Simulation summary

According to rev-vdW-DF2, N2O* → N2* + O* on acac-precovered Rh(111) (1.9 acac/nm²) (1.57 nm² cell, acac: acetylacetonate) (remark: not checked against measurements) has a reaction energy at infinite separation of the adsorbed species of -2.49 eV.
According to RPBE//rev-vdW-DF2, the reaction Ir(MeCp)(cod)* + O* → Ir(cyclo[CH2CH2CHCHCH2CHCHCH])(MeCp)* + OH* on Ir(100) (cod: 1,5-cyclooctadiene) (remark: this method puts whole depositions too far uphill; an adsorbate's ring lies on the surface, and has nearly left its metal; close to its periodic image, so may depend on the cell's size) has a reaction energy at infinite separation of the adsorbed species of -1.67 eV.
At the RPBE//rev-vdW-DF2 level, HI* dissociation into H* and I* on CH2CHCHCH2-covered Ru(0001) (CH2CHCHCH2 coverage 2.0 nm⁻²) (periodic surface cell of 1.02 square nanometres) (remark: not checked against measurements) shows a reaction energy at infinite separation of the adsorbed species of -2.34 eV.
At the HSE06-D3(BJ)//r2SCAN+rVV10 with a ωB97M-V cluster correction level, the etch step (*O)SiF3 + HCl(g) + NH3(g) → *OH + NH3(g) + SiClF3(g) (HCl breaking the last Si-O back bond, with NH3 as the proton's relay; once the site has reacted with 2 HF) on OH-terminated SiO2(101) (α-cristobalite, single silanols, 4.9 OH nm⁻²) (lateral cell size: 1.63 nm²) (remark: not checked against measurements) shows an E_rxn (non-interacting products minus non-interacting reactants) of 0.61 eV and an E(adsorbed products) − E(separated reactants) of -0.49 eV.
At the rev-vdW-DF2 level, Al(CH3CH(CH2)CH3)Br_ads → Al(CH3CH(CH2)CH3)_ads + Br_ads on Al-terminated D023-ZrAl3(110) (remark: this method puts whole depositions too far uphill) shows a reaction energy at infinite separation of the adsorbed species of -0.01 eV.
According to rev-vdW-DF2, the reaction Cu(P(CH3)3)(acac)* → Cu(P(CH3)3)* + acac* on Al-terminated θ-CuAl2(001) precovered with 10.9 Al per nm² (1.83 nm² cell, acac: acetylacetonate) (remark: this method puts whole depositions too far uphill; the surface itself rearranges; an adsorbed state may be short-lived; it may split as it lands; the layer rearranges into a higher form than its reference, and a lower one may exist) has a reaction energy at infinite separation of the adsorbed species of -1.44 eV.
At the optB88-vdW//rev-vdW-DF2 level, the reaction Hf(NH3)Br2* → Hf(NH2)Br2* + H* on Hf/N-terminated HfN(100) (remark: this method puts whole depositions too far uphill) shows a reaction energy at infinite separation of the adsorbed species of -1.16 eV.